Hf5ZrC3N3 in P3m1, neutral Hf vacancy (site 5 of 5), 36-atom cell
functional: r2SCAN
mean outward NN displacement Δr around the defect: 0.163 Å
greatest distance moved by any host atom: 0.169 Å

PdGeTe in P213, neutral Ge-on-Te antisite, 24-atom cell
functional: r2SCAN
mean outward NN displacement Δr around the defect: -0.112 Å
greatest distance moved by any host atom: 0.148 Å

Ag1 As3 La2 Rh4 in P-4m2, neutral Rh vacancy (site 1 of 3), 30-atom cell
functional: r2SCAN
mean outward NN displacement Δr around the defect: -0.079 Å
greatest distance moved by any host atom: 0.155 Å

C2 Nb1 Si1 in Pmn2<sub>1</sub>, neutral Nb vacancy, 32-atom cell
functional: r2SCAN
mean outward NN displacement Δr around the defect: 0.173 Å
greatest distance moved by any host atom: 0.279 Å

Al4 Mg1 O7 in C2/c, neutral Mg vacancy, 48-atom cell
functional: HSE06
mean outward NN displacement Δr around the defect: 0.129 Å
greatest distance moved by any host atom: 0.376 Å

ScZrIrAg in F-43m, neutral Zr vacancy, 32-atom cell
functional: r2SCAN
mean outward NN displacement Δr around the defect: -0.435 Å
greatest distance moved by any host atom: 1.039 Å

As1 Bi1 Ca2 in P4/mmm, neutral Bi on the As site, 32-atom cell
functional: r2SCAN
mean outward NN displacement Δr around the defect: 0.197 Å
greatest distance moved by any host atom: 0.312 Å

Fe4Co3Ni3 in Pm, neutral Fe vacancy (next to 2 Co, 6 Fe and 4 Ni), 40-atom cell
functional: r2SCAN
mean outward NN displacement Δr around the defect: -0.068 Å
greatest distance moved by any host atom: 0.249 Å

Al1 Ni2 Ti1 in P6<sub>3</sub>/mmc, neutral Ti vacancy, 32-atom cell
functional: r2SCAN
mean outward NN displacement Δr around the defect: 0.024 Å
greatest distance moved by any host atom: 0.102 Å

Ca3 Pt1 Zn8 in R-3m, neutral Ca vacancy (16-fold site), 48-atom cell
functional: r2SCAN
mean outward NN displacement Δr around the defect: -0.041 Å
greatest distance moved by any host atom: 0.331 Å

Co2 Ga1 W1 in P4/mmm, neutral Co on the W site, 32-atom cell
functional: r2SCAN
mean outward NN displacement Δr around the defect: -0.048 Å
greatest distance moved by any host atom: 0.062 Å

gamma-Ag<sub>9</sub>In<sub>4</sub>, neutral Ag on the In site (9-fold site), 52-atom cell
functional: r2SCAN
mean outward NN displacement Δr around the defect: -0.039 Å
greatest distance moved by any host atom: 0.115 Å

Al2 Co1 Ti1 in P4/mmm, neutral Co vacancy, 32-atom cell
functional: r2SCAN
mean outward NN displacement Δr around the defect: -0.059 Å
greatest distance moved by any host atom: 0.078 Å

Au1 Ga1 Te2 in P1, neutral Au vacancy (site 1 of 2), 32-atom cell
functional: rVV10
mean outward NN displacement Δr around the defect: -0.285 Å
greatest distance moved by any host atom: 0.748 Å

As4 Hf3 Ni4 in Fmm2, neutral Ni on the As site (site 2 of 2), 33-atom cell
functional: r2SCAN
mean outward NN displacement Δr around the defect: 0.313 Å
greatest distance moved by any host atom: 0.560 Å

Ni5 Ta2 in C2/c, neutral Ni vacancy (11-fold site), 28-atom cell
functional: r2SCAN
mean outward NN displacement Δr around the defect: -0.035 Å
greatest distance moved by any host atom: 0.134 Å

Ge1 Si10 Sn3 in Cm, neutral Ge on the Si site (site 2 of 10), 42-atom cell
functional: r2SCAN
mean outward NN displacement Δr around the defect: 0.038 Å
greatest distance moved by any host atom: 0.040 Å

Al2 In1 Sb3 in Pm, neutral In vacancy (site 2 of 2), 24-atom cell
functional: r2SCAN
mean outward NN displacement Δr around the defect: -0.194 Å
greatest distance moved by any host atom: 0.354 Å

Au3 Ca3 Mg2 in P6<sub>3</sub>/mcm, neutral Au vacancy, 32-atom cell
functional: r2SCAN
mean outward NN displacement Δr around the defect: 0.029 Å
greatest distance moved by any host atom: 0.304 Å

MgSc6HfO12 in C2, neutral Hf-on-Sc antisite (site 2 of 4), 40-atom cell
functional: HSE06
mean outward NN displacement Δr around the defect: 0.032 Å
greatest distance moved by any host atom: 0.167 Å

Hf2 Se10 Ti1 V2 in P-3m1, neutral Ti on the Hf site, 45-atom cell
functional: rVV10
mean outward NN displacement Δr around the defect: -0.074 Å
greatest distance moved by any host atom: 0.076 Å

N2 Zr3 in Immm, neutral N vacancy, 35-atom cell
functional: r2SCAN
mean outward NN displacement Δr around the defect: 0.052 Å
greatest distance moved by any host atom: 0.076 Å

Ga1 In2 N6 Sc3 in P-3m1, neutral Sc vacancy (site 2 of 2), 36-atom cell
functional: r2SCAN
mean outward NN displacement Δr around the defect: 0.153 Å
greatest distance moved by any host atom: 0.153 Å

Ag7 Pt1 in Fm-3m, neutral Pt vacancy, 32-atom cell
functional: r2SCAN
mean outward NN displacement Δr around the defect: -0.019 Å
greatest distance moved by any host atom: 0.019 Å

BaCaAu2Sb2 in P-3m1, neutral Ca vacancy, 24-atom cell
functional: r2SCAN
mean outward NN displacement Δr around the defect: -0.025 Å
greatest distance moved by any host atom: 0.115 Å

ScInTe2 in R3m, neutral In vacancy, 28-atom cell
functional: r2SCAN
mean outward NN displacement Δr around the defect: 0.001 Å
greatest distance moved by any host atom: 0.095 Å

Al1 Ga4 In1 Sb6 in Pm, neutral Sb on the Ga site (site 2 of 4), 24-atom cell
functional: r2SCAN
mean outward NN displacement Δr around the defect: 0.250 Å
greatest distance moved by any host atom: 0.822 Å

La1 Rh4 Si4 Y1 in P4/mmm, neutral Y vacancy, 40-atom cell
functional: r2SCAN
mean outward NN displacement Δr around the defect: -0.013 Å
greatest distance moved by any host atom: 0.044 Å

O3 Sr1 Ti1 in R-3c, neutral O vacancy, 40-atom cell
functional: r2SCAN
mean outward NN displacement Δr around the defect: 0.068 Å
greatest distance moved by any host atom: 0.110 Å

Ir3 La2 Pd1 Si4 in P-4m2, neutral La vacancy, 30-atom cell
functional: r2SCAN
mean outward NN displacement Δr around the defect: -0.037 Å
greatest distance moved by any host atom: 0.105 Å

Al4 Cu1 Ni1 in P-3m1, neutral Ni vacancy, 24-atom cell
functional: r2SCAN
remark: doubtful: the result may have an error that comes from the set-up or the analysis
mean outward NN displacement Δr around the defect: -0.051 Å

Au2 Rh1 Zn3 in P4/mmm, neutral Au on the Rh site, 24-atom cell
functional: r2SCAN
mean outward NN displacement Δr around the defect: 0.073 Å
greatest distance moved by any host atom: 0.081 Å